Computed values

Crystal & Space group & Case & Functional & Remark & Result & experiment \\
\hline
Sr7In3N2 & Cmmm & - & r2SCAN+rVV10 & - & magnetization M 0.00 μB/atom & - \\
Ba$_{2}$CoZr$_{3}$F$_{20}$ & #1 & - & PBE0 & - & mean atomic volume 15.2 Å³ per atom & - \\
Sc$_{2}$TiO$_{5}$ & #36 & - & DD-RSH-CAM & - & calculated DD-RSH-CAM minimum direct gap minus fundamental gap 0.05 eV & - \\
Ag2HgSiSeS3 & Pc & - & r2SCAN & - & bulk modulus B$_{0}$ 53 GPa & - \\
Nb$_{2}$Mo$_{2}$AlC$_{3}$ & #186 & - & r2SCAN & - & magnetization M 0.00 μB/atom & - \\
Ca2Au15Sn2 & R-3m & (10-11) surface & r2SCAN & - & COOH adsorption energy using the regularized-restored SCAN (r²SCAN) functional -1.19 eV; HCOO adsorption energy using the regularized-restored SCAN (r²SCAN) functional -1.79 eV; E$_{ads}$(COOH) − E$_{ads}$(HCOO) (r2SCAN) 0.599 eV & - \\
Fe5Pt4 & I4/mmm & (103) surface & r2SCAN & - & surface energy 2.27 J/m2 & - \\
TiGe & #62 & (210) surface plane & RPBE & - & adsorption energy of intact N$_{2}$ (RPBE) -0.31 eV & - \\
HgSn$_{2}$As$_{2}$ & #166 & (0001) surface plane & r2SCAN+rVV10 & - & WF 5.14 eV & - \\
BaTbAgTe$_{3}$ & #63 & (010) surface plane & r2SCAN & - & surface energy 0.46 J/m2 & - \\
Li$_{32}$Ta$_{31}$WO$_{64}$ & #8 & - & r2SCAN & - & E$_{f}$ -2.56 eV atom⁻¹ & - \\
Ti$_{2}$NbGa & #63 & (221) surface plane & r2SCAN & - & surface energy 2.08 J/m2 & - \\
Pt3Cd & Pm-3m & (211) surface & r2SCAN & - & surface energy 1.59 J/m2 & - \\
TiNb5C6 & C2/m & - & LDA & - & rigidity modulus 223 GPa; Young's modulus (Y) 545 GPa & - \\
Zr2CoCuSn2 & P-4m2 & - & PBEsol & - & rigidity modulus 74 GPa; Young's modulus (Y) 186 GPa & - \\
Pb$_{7}$PtZr$_{8}$O$_{24}$ & #1 & - & B3LYP & - & mean atomic volume 14.8 Å³ per atom & - \\
Sm2B4O9 & P-1 & - & HSE06 & 4f levels left out & calculated smallest valence-to-conduction band separation at the same k-point 7.26 eV; calculated band gap with SOC 7.22 eV & - \\
10H-SiC & P3m1 & - & r2SCAN & - & volumetric mass density 3.22 g/cc; E$_{hull}$ (compound itself excluded from the hull) -299 meV/atom; cohesive energy 6.44 eV atom⁻¹ & SiC (4H, P63mc): density 3.239 g/cm³ (298 K, from lattice parameters); SiC (phase not stated): cohesive energy 1230 kJ/mol (enthalpy of atomization) \\
Nb$_{2}$Au$_{3}$ & #139 & - & r2SCAN & - & volumetric mass density 14.78 g/cc; E$_{hull}$ (compound itself excluded from the hull) 35 meV/atom; cohesive energy 4.77 eV atom⁻¹; DOS at the Fermi level 0.66 per eV per atom & - \\
Bi$_{2}$CoFeO$_{6}$ & #99 & - & HSE06 & - & calculated smallest valence-to-conduction band separation at the same k-point 3.12 eV & - \\
HfNb$_{3}$C$_{4}$ & #166 & (01-18) surface plane & r2SCAN & - & surface energy 1.65 J/m2 & - \\
La3YO6 & R-3 & - & r2SCAN & - & depth of the in-gap state of the self-trapped hole 1.17 eV; energy gain upon hole self-trapping 0.47 eV & - \\
Sn$_{8}$Ge$_{15}$RuO$_{48}$ & #1 & - & r2SCAN & - & magnetization M 0.00 μB/atom & - \\
Hf$_{2}$Al$_{4}$C$_{5}$ & #166 & Ga$_{\mathrm{i}}$ defect & r2SCAN & - & net spin moment change of the simulation cell after inserting one gallium atom 0.00 Bohr magnetons & - \\
Mg$_{6}$AgGa$_{5}$ & #65 & (132) surface plane & RPBE & relaxed again to a volume 9% larger than its try's & adsorption energy of atomic chlorine at the GGA-RPBE level -1.569 eV & - \\
Y$_{4}$AgTe & #62 & - & HSE06 & - & calculated electronic band gap 0.00 eV & - \\
ScMoGe & #189 & - & r2SCAN & the magnetic order is undecided & maximum local moment m$_{max}$ 0.65 Bohr magnetons; magnetization 0.17 T; magnitude of the spin polarization at the Fermi level 20 %; energy gain of the FM state over the most stable alternative spin configuration 3 meV per magnetic atom & - \\
CaCd$_{8}$Zn$_{7}$Te$_{12}$Se$_{4}$ & #1 & - & HSEsol & - & mean atomic volume 30.0 Å³ per atom & - \\
Mn$_{14}$FeCo & #123 & - & r2SCAN & - & magnetization M 0.61 μB/atom & - \\
WRu7 & Fm-3m & - & r2SCAN & - & E$_{f}$ 0.07 eV atom⁻¹ & - \\
Ni$_{5}$Zn$_{2}$Si & #139 & (114) surface plane & the study of adsorption in HSE06 (starting from r2SCAN's structures) & - & HSE06 adsorption energy of H -0.89 eV; HSE06 adsorption energy of S -1.768 eV; E$_{ads}$(H) − E$_{ads}$(S) (HSE06) 0.88 eV & - \\
In$_{4}$Sb$_{2}$Se$_{9}$ & #11 & - & a calculation of effective masses (r2SCAN on HSE06+D3's structure, without spin-orbit coupling) & - & electron density-of-states effective mass 0.54 m_e; hole density-of-states effective mass 1.77 m_e; direction-averaged hole mass 1.01 m_e; smallest splitting between the lowest and next conduction bands near the conduction band minimum 0.10 eV; lightest principal electron mass 0.18 m_e; largest principal electron effective mass (r²SCAN) 0.81 m_e & - \\